| compound | symmetry | theory | result | expt. |
|---|---|---|---|---|
| Cd4SiS4Cl4 | F-43m | r2SCAN+rVV10 | theoretical density 4.30 g cm⁻³; decomposition energy ΔE_d (compound minus competing phases) 74 meV atom⁻¹; cohesive energy (E_coh) 3.12 eV per atom | - |
| Ni24OsSi7 | Pm-3m | r²SCAN | theoretical density 8.83 g cm⁻³; decomposition energy ΔE_d (compound minus competing phases) 44 meV atom⁻¹; cohesive energy (E_coh) 5.10 eV per atom; DOS at E_F 0.52 per eV per atom | - |
| Ba2Li6MgO6 | R-3 | r²SCAN | theoretical density 3.84 g cm⁻³; decomposition energy ΔE_d (compound minus competing phases) 97 meV atom⁻¹; cohesive energy (E_coh) 4.38 eV per atom | - |
| MoCoAl | F-43m | r²SCAN | theoretical density 6.87 g cm⁻³; decomposition energy ΔE_d (compound minus competing phases) 262 meV atom⁻¹; cohesive energy (E_coh) 4.75 eV per atom; DOS at E_F 0.07 per eV per atom | - |
| AgF4Pd | C2/m | r²SCAN | theoretical density 5.45 g cm⁻³; decomposition energy ΔE_d (compound minus competing phases) 31 meV atom⁻¹; cohesive energy (E_coh) 3.15 eV per atom | - |
| BaBi4O36PbPdSi12Ti | P312 | r²SCAN | theoretical density 4.97 g cm⁻³; cohesive energy (E_coh) 5.80 eV per atom | - |
| AlOsRu6Ti6 | R-3m | r²SCAN | theoretical density 9.22 g cm⁻³; decomposition energy ΔE_d (compound minus competing phases) -5 meV atom⁻¹; cohesive energy (E_coh) 6.40 eV per atom; DOS at E_F 0.22 per eV per atom | - |
| SeTa2 | P4/ncc | r2SCAN+D4 | theoretical density 12.31 g cm⁻³; decomposition energy ΔE_d (compound minus competing phases) 11 meV atom⁻¹; DOS at E_F 0.74 per eV per atom | - |
| SrLaNiCu2 | Cmcm | r²SCAN | theoretical density 6.14 g cm⁻³; decomposition energy ΔE_d (compound minus competing phases) 75 meV atom⁻¹; cohesive energy (E_coh) 3.73 eV per atom; DOS at E_F 0.58 per eV per atom | - |
| B4FePr | I4/mmm | r²SCAN | theoretical density 6.09 g cm⁻³; decomposition energy ΔE_d (compound minus competing phases) 39 meV atom⁻¹; DOS at E_F 0.20 per eV per atom | - |
| Al15O96V3W22 | P1 | r²SCAN | theoretical density 4.90 g cm⁻³; decomposition energy ΔE_d (compound minus competing phases) 39 meV atom⁻¹; cohesive energy (E_coh) 6.36 eV per atom | - |
| CaZnAsF | P4/nmm | r²SCAN | theoretical density 4.79 g cm⁻³; decomposition energy ΔE_d (compound minus competing phases) 29 meV atom⁻¹; cohesive energy (E_coh) 3.88 eV per atom | - |
| Cu2O5Si2 | P2_1 | r²SCAN | theoretical density 3.17 g cm⁻³; cohesive energy (E_coh) 5.57 eV per atom | - |
| NTi12 | P-31m | r²SCAN | theoretical density 4.62 g cm⁻³; decomposition energy ΔE_d (compound minus competing phases) 16 meV atom⁻¹; cohesive energy (E_coh) 5.00 eV per atom; DOS at E_F 0.71 per eV per atom | - |
| N6Nb5 | P6_3/mcm | r²SCAN | theoretical density 7.45 g cm⁻³; decomposition energy ΔE_d (compound minus competing phases) -33 meV atom⁻¹; cohesive energy (E_coh) 6.82 eV per atom; DOS at E_F 0.41 per eV per atom | - |
| GeHf2Sb | P6_3/mmc | r²SCAN | theoretical density 10.41 g cm⁻³; decomposition energy ΔE_d (compound minus competing phases) -28 meV atom⁻¹; cohesive energy (E_coh) 5.49 eV per atom; DOS at E_F 0.52 per eV per atom | - |
| CuHg2Ti2 | I4/mmm | r2SCAN+rVV10 | theoretical density 10.71 g cm⁻³; decomposition energy ΔE_d (compound minus competing phases) 72 meV atom⁻¹; cohesive energy (E_coh) 3.15 eV per atom; DOS at E_F 0.41 per eV per atom | - |
| O12Sr7Ta2 | R32 | r²SCAN | theoretical density 5.93 g cm⁻³; decomposition energy ΔE_d (compound minus competing phases) 10 meV atom⁻¹; cohesive energy (E_coh) 6.17 eV per atom | - |
| Ni7FeO8 | I4/mmm | r2SCAN+U | theoretical density 6.65 g cm⁻³; decomposition energy ΔE_d (compound minus competing phases) 23 meV atom⁻¹ | - |
| wurtzite MgTe | P63mc | r²SCAN | theoretical density 3.73 g cm⁻³; decomposition energy ΔE_d (compound minus competing phases) -526 meV atom⁻¹; cohesive energy (E_coh) 3.05 eV per atom | density = 3.86 g/cm³ (wurtzite, calculated density); MgTe (phase not stated): cohesive energy = 132 kcal/mol, or 2.86 eV per atom (four-coordinate structure) |
| CMo6Te8 | R-3 | r²SCAN | theoretical density 7.01 g cm⁻³; cohesive energy (E_coh) 4.22 eV per atom | - |
| Ca33GeMn4O38 | R3 | r2SCAN+U | theoretical density 3.60 g cm⁻³; decomposition energy ΔE_d (compound minus competing phases) 38 meV atom⁻¹ | - |
| Ag18AuHg3In6 | P6_3/m | r²SCAN | theoretical density 10.84 g cm⁻³; decomposition energy ΔE_d (compound minus competing phases) 30 meV atom⁻¹; cohesive energy (E_coh) 2.57 eV per atom; DOS at E_F 0.30 per eV per atom | - |
| CuSO4 | Pnma | r2SCAN+rVV10 | theoretical density 3.97 g cm⁻³; decomposition energy ΔE_d (compound minus competing phases) -73 meV atom⁻¹; cohesive energy (E_coh) 4.37 eV per atom | density = 3.902 g/cm³ (chalcocyanite, synthetic, from X-ray cell), cohesive energy = 2385.2 kJ/mol (standard enthalpy of atomisation at 298 K) |